DFT results

Crystal & Space group & Method & Magnetic moment [Bohr magnetons per atom] \\
\hline
Mn-Ni-Zn compound MnNi$_2$Zn$_4$ & R$\bar{3}$m, rhombohedral & r2SCAN & 0.63 \\